When a Ti atom (in C6H15O3Ti; bonded to 3 O, and to 2 O of the surface) of the adsorbed product of the step O-H* + Ti(OEt)4 → O-Ti(OEt)3* + EtOH on hydroxylated anatase TiO2(001), with 4.7 terminal OH per nm² (coverage 0.78 per nm²) is calculated with r²SCAN ΔSCF on r²SCAN+rVV10 geometries (remark: not checked against measurements; the real surface's full reconstruction is left out; the product may have lower forms; less sure for a transition metal in a compound), the core-level Ti 2p3/2 binding-energy shift (relative to Ti bonded to 4 O in gaseous Ti(OEt)4) is 0.46 eV, the initial-state part of the Ti 2p3/2 shift (relative to Ti bonded to 4 O in gaseous Ti(OEt)4) is 1.69 eV and the final-state (screening) part of the Ti 2p3/2 shift (relative to Ti bonded to 4 O in gaseous Ti(OEt)4) is -1.23 eV.
We ran PBEsol ΔSCF on r²SCAN+rVV10 geometries on a surface Ti atom (bonded to 8 Si, and to N of the adsorbate; 0.1 Å above the adsorbate-free surface's top heavy atom) beside intact adsorbed MeNH2 on pristine C54 TiSi2(001) (coverage 0.64 per nm²) (remark: its lab check passed, but had no case like this; the thin slab distorts; the surface is metastable, as it has a lower form) and found that its binding energy offset of the titanium 2p3/2 photoemission peak from the substrate's own peak is 0.61 eV.
When a surface Ti atom (bonded to 5 N and H; 0.1 Å below the adsorbate-free surface's top heavy atom) beside the adsorbed product of the step Si2H6 → SiH3* + SiH3* on bare (100) face of TiN (coverage 0.86 per nm²) is calculated with r²SCAN ΔSCF on r²SCAN+rVV10 geometries (remark: its lab check passed, but had no case like this; the product may have lower forms), the binding energy offset of the titanium 2p3/2 photoemission peak from the substrate's own peak is -0.04 eV, the initial-state term of ΔEB(Ti 2p3/2) relative to the substrate line is 0.01 eV and the final-state (screening) contribution to the Ti 2p3/2 binding energy shift from the substrate line is -0.05 eV.